DFT results

Task: estimate the r²SCAN result for rock-salt tantalum(IV) carbide (Fm-3m).
Answer: electron-phonon resistivity at 300 K 20 micro-ohm cm
Experimentally, TaC (Fm-3m) has a resistivity of 25 μΩ cm (cubic (A1)).